First-principles data

According to DD-PBE0 on HSE06 geometries, Tc replacing Zn in wurtzite zinc oxide [P6_3mc, no. 186] (charge +1, spin 2, about Cs symmetry, nucleus: Zn with 4 O at 1.95 to 2.01 Å, 3.06 Å from the atom with the most spin) (remark: the isotropic part lacks core polarization) has an a$_{iso}$(⁶⁷Zn) of 3.48 MHz and an axial component (A∥ − A$_{iso}$)/2 of the ⁶⁷Zn hyperfine tensor of 0.14 MHz.